Simulation summary

Ag₂AlSe₄Zn (space group I4̄) by r²SCAN+rVV10 (remark: metallic, and in good metals electrons carry most of the heat) => bulk modulus divided by modulus of rigidity 4.83, longitudinal sound velocity vL 3.82 km s⁻¹, shear wave velocity 1.54 km s⁻¹, Debye sound velocity vD 1.74 km s⁻¹, θ_Debye 180 K, lower limit of lattice thermal conductivity 0.46 W/(m·K)
S₂SeSiTl₂ (space group P1̄) by r²SCAN+rVV10 => bulk modulus divided by modulus of rigidity 2.27, longitudinal sound velocity vL 2.40 km s⁻¹, shear wave velocity 1.26 km s⁻¹, Debye sound velocity vD 1.41 km s⁻¹, θ_Debye 141 K, lower limit of lattice thermal conductivity 0.31 W/(m·K)
Al₈Ni₄Zr (space group I4/mmm) by DFT (r2SCAN) (remark: metallic, and in good metals electrons carry most of the heat) => bulk modulus divided by modulus of rigidity 1.55, longitudinal sound velocity vL 7.37 km s⁻¹, shear wave velocity 4.34 km s⁻¹, Debye sound velocity vD 4.81 km s⁻¹, θ_Debye 598 K, lower limit of lattice thermal conductivity 1.6 W/(m·K)
GaSe2 (space group P-1) by r²SCAN+rVV10 => bulk modulus divided by modulus of rigidity 1.69, longitudinal sound velocity vL 2.92 km s⁻¹, shear wave velocity 1.68 km s⁻¹, Debye sound velocity vD 1.87 km s⁻¹, θ_Debye 188 K, lower limit of lattice thermal conductivity 0.40 W/(m·K)
Cu₃FeHf₄ (space group Pmmm) by DFT (r2SCAN) (remark: metallic, and in good metals electrons carry most of the heat) => bulk modulus divided by modulus of rigidity 3.00, longitudinal sound velocity vL 4.05 km s⁻¹, shear wave velocity 1.95 km s⁻¹, Debye sound velocity vD 2.19 km s⁻¹, θ_Debye 256 K, lower limit of lattice thermal conductivity 0.68 W/(m·K)
CaCrO₃ (space group Pnma) by r²SCAN+U => bulk modulus divided by modulus of rigidity 1.79, longitudinal sound velocity vL 8.74 km s⁻¹, shear wave velocity 4.94 km s⁻¹, Debye sound velocity vD 5.50 km s⁻¹, θ_Debye 748 K, lower limit of lattice thermal conductivity 2.2 W/(m·K)
As₂K₂Pt (space group Cmcm) by r²SCAN+rVV10 => bulk modulus divided by modulus of rigidity 1.91, longitudinal sound velocity vL 2.95 km s⁻¹, shear wave velocity 1.64 km s⁻¹, Debye sound velocity vD 1.82 km s⁻¹, θ_Debye 180 K, lower limit of lattice thermal conductivity 0.38 W/(m·K)
Hf₂Mn₉Zr (space group R3̄m) by DFT (r2SCAN) (remark: metallic, and in good metals electrons carry most of the heat) => bulk modulus divided by modulus of rigidity 1.08, longitudinal sound velocity vL 4.64 km s⁻¹, shear wave velocity 2.99 km s⁻¹, Debye sound velocity vD 3.28 km s⁻¹, θ_Debye 391 K, lower limit of lattice thermal conductivity 0.95 W/(m·K)
Na2HfSi2O7 (space group P-1) by DFT (r2SCAN) => bulk modulus divided by modulus of rigidity 1.57, longitudinal sound velocity vL 5.08 km s⁻¹, shear wave velocity 2.98 km s⁻¹, Debye sound velocity vD 3.31 km s⁻¹, θ_Debye 426 K, lower limit of lattice thermal conductivity 1.1 W/(m·K)
Y3Sb2P (space group P-3m1) by r²SCAN+rVV10 (remark: metallic, and in good metals electrons carry most of the heat) => bulk modulus divided by modulus of rigidity 1.59, longitudinal sound velocity vL 4.94 km s⁻¹, shear wave velocity 2.89 km s⁻¹, Debye sound velocity vD 3.20 km s⁻¹, θ_Debye 318 K, lower limit of lattice thermal conductivity 0.66 W/(m·K)
Mn3Ni20P6 (space group Fm-3m) by DFT (r2SCAN) (remark: metallic, and in good metals electrons carry most of the heat) => bulk modulus divided by modulus of rigidity 2.78, longitudinal sound velocity vL 6.19 km s⁻¹, shear wave velocity 3.05 km s⁻¹, Debye sound velocity vD 3.42 km s⁻¹, θ_Debye 454 K, lower limit of lattice thermal conductivity 1.4 W/(m·K)
La₂O₅Si (space group C2/c) by DFT (r2SCAN) => bulk modulus divided by modulus of rigidity 1.64, longitudinal sound velocity vL 5.04 km s⁻¹, shear wave velocity 2.93 km s⁻¹, Debye sound velocity vD 3.25 km s⁻¹, θ_Debye 388 K, lower limit of lattice thermal conductivity 0.98 W/(m·K)
SrCoSi2 (space group R-3m) by DFT (r2SCAN) (remark: metallic, and in good metals electrons carry most of the heat) => bulk modulus divided by modulus of rigidity 1.66, longitudinal sound velocity vL 5.99 km s⁻¹, shear wave velocity 3.46 km s⁻¹, Debye sound velocity vD 3.84 km s⁻¹, θ_Debye 431 K, lower limit of lattice thermal conductivity 1.0 W/(m·K)
FePtTi₂ (space group P4/mmm) by DFT (r2SCAN) (remark: metallic, and in good metals electrons carry most of the heat) => bulk modulus divided by modulus of rigidity 2.93, longitudinal sound velocity vL 4.98 km s⁻¹, shear wave velocity 2.41 km s⁻¹, Debye sound velocity vD 2.71 km s⁻¹, θ_Debye 330 K, lower limit of lattice thermal conductivity 0.91 W/(m·K)
ErH3 (space group Fm-3m) by DFT (r2SCAN) (remark: metallic, and in good metals electrons carry most of the heat) => bulk modulus divided by modulus of rigidity 3.15, longitudinal sound velocity vL 4.19 km s⁻¹, shear wave velocity 1.98 km s⁻¹, Debye sound velocity vD 2.23 km s⁻¹, θ_Debye 330 K, lower limit of lattice thermal conductivity 1.1 W/(m·K)
In₃Pd₄Y (space group P4/mmm) by DFT (r2SCAN) (remark: metallic, and in good metals electrons carry most of the heat) => bulk modulus divided by modulus of rigidity 3.27, longitudinal sound velocity vL 4.19 km s⁻¹, shear wave velocity 1.95 km s⁻¹, Debye sound velocity vD 2.20 km s⁻¹, θ_Debye 248 K, lower limit of lattice thermal conductivity 0.65 W/(m·K)